Q: What does GGA-PBEsol give for rhombohedral RuTi2Zr2 (space group R-3m, no. 166) (remark: without LO-TO splitting)?
A: The ω_max(Γ) is 236 cm⁻¹.

Task: estimate the HSE06 result for hexagonal CN4Nb4V (space group P-6m2, no. 187) (remark: without LO-TO splitting).
Answer: ω_max(Γ) 701 cm⁻¹

Task: estimate the HSE06 result for trigonal Cd2Se3Zn (space group P3m1, no. 156) (remark: without LO-TO splitting).
Answer: ω_max(Γ) 218 cm⁻¹

Task: estimate the r²SCAN result for rhombohedral F6HgPd (space group R-3, no. 148) (on the lattice of NiHgF6) (remark: without LO-TO splitting).
Answer: ω_max(Γ) 598 cm⁻¹

Task: estimate the GGA-PBEsol result for hexagonal LaO3Y (space group P-6m2, no. 187) (remark: without LO-TO splitting).
Answer: ω_max(Γ) 608 cm⁻¹

Task: estimate the GGA-PBEsol result for anti-rutile NTi2 (remark: without LO-TO splitting).
Answer: ω_max(Γ) 658 cm⁻¹

Task: estimate the GGA-PBEsol result for tetragonal OSSb (space group I4/mmm, no. 139) (+1% uniaxial strain along [110]) (remark: without LO-TO splitting).
Answer: ω_max(Γ) 509 cm⁻¹

Task: estimate the r²SCAN result for La2LuScO6 (space group P21/c) (remark: without LO-TO splitting).
Answer: ω_max(Γ) 649 cm⁻¹

Q: What does rVV10 give for rhombohedral CTa2Te2 (space group R-3m, no. 166) (on the lattice of Ta2CSe2) (remark: without LO-TO splitting)?
A: The ω_max(Γ) is 592 cm⁻¹.

Q: What does r²SCAN give for monoclinic AlO4W (space group C2/m, no. 12) (+1% biaxial strain in the (010) plane) (remark: without LO-TO splitting)?
A: The ω_max(Γ) is 872 cm⁻¹.

Q: What does r2SCAN+rVV10 give for Sn2HfTe6 (space group C2/m) (remark: without LO-TO splitting)?
A: The ω_max(Γ) is 176 cm⁻¹.

Task: estimate the rVV10 result for rhombohedral Se5Sn3Te (space group R3, no. 146) (-1.5% biaxial strain in the (0001) plane) (remark: without LO-TO splitting).
Answer: ω_max(Γ) 218 cm⁻¹